First-principles data

zinc-blende gallium phosphide, Pt_Ga center, charge +1, spin 1, about Cs symmetry, nucleus: P with 1 Pt at 2.34 Å and 3 Ga at 2.38 to 2.39 Å, 2.34 Å from the atom with the most spin
functional: r2SCAN on HSE06 geometries
remark: the ground state is unsure; the isotropic part lacks core polarization
isotropic ³¹P hyperfine coupling a: 123 MHz
axial ³¹P hyperfine coupling b (A∥ = a + 2b): 37.9 MHz